{"formula": "Hg6ZnS2Se5", "sg": "R3m", "case": "under +2.25% shear between [0001] and [1-100]", "xc": "DFT (PBEsol)", "remark": "without LO-TO splitting", "highest optical phonon frequency at Γ [cm-1]": 259}